GGA-PBEsol predicts that the (100) surface of NaAgIn2Te4 (space group I-42m) (6.4 Å film) has an ionization potential of 4.5 eV.
HSE gives the (001) surface of TiVO4 (space group C2/m) (12.3 Å film) an ionization potential of 7.5 eV.
r2SCAN+D4 gives the tetragonal Li2S4SiZn(100) surface (space group I-4, No. 82) (13.8 Å thin film) an ionization potential of 6.5 eV.
HSE03 predicts that the orthorhombic CsPdRbS2(100) surface (space group Imm2, No. 44) (11.0 Å thin film) has an ionization potential of 2.5 eV.
r2SCAN+rVV10 gives a two-dimensional crystal of trigonal Mn2NiO8 (space group P-3, No. 147) (2-layer slab) an ionization potential of 8.1 eV.
HSE gives the (010) surface of Ba2PdPH (space group P21/m) (8.8 Å film) an ionization potential of 2.8 eV.
HSE gives the zircon-type HoO4P(110) surface (7.3 Å thin film) (remark: doubtful) an ionization potential of 8.6 eV.
HSE06+D3(BJ) gives a two-dimensional crystal of orthorhombic AsS6Sb3 (space group Pmc2_1, No. 26) (1 ML) (remark: doubtful) an ionization potential of 6.1 eV.
r²SCAN predicts that the monoclinic LaNb2O6(110) surface (space group C2/m, No. 12) (7.3 Å thin film) has an ionization potential of 4.1 eV.
HSE gives the orthorhombic ordered Ga0.6Al0.4P(100) surface (space group Imm2, No. 44) (5.8 Å thin film) an ionization potential of 6.0 eV.
r²SCAN gives the (11-20) surface of In2GaNSb2 (space group P3m1) (10.3 Å film) an ionization potential of 4.6 eV.
HSE predicts that a neutral selenium-site vacancy (site 1 of 2) in a sheet of I2NbSe2 (30 atoms per supercell) (remark: doubtful) has an ionization potential of 5.8 eV.
HISS gives the tetragonal Ag2Br4Hg(101) surface (space group I-42m, No. 121) (16.1 Å thin film) an ionization potential of 7.8 eV.
PBEsol+D3(BJ) predicts that the monoclinic ordered Cs0.4Li0.6Br(010) surface (space group C2/m, No. 12) (8.7 Å thin film) has an ionization potential of 6.0 eV.
r2SCAN-L predicts that a two-dimensional crystal of Cl6Cu2Te has an ionization potential of 5.9 eV.
GGA-PBEsol predicts that the orthorhombic ordered CdS0.75Se0.25(110) surface (space group Pmn2_1, No. 31) (10.9 Å thin film) has an ionization potential of 6.0 eV.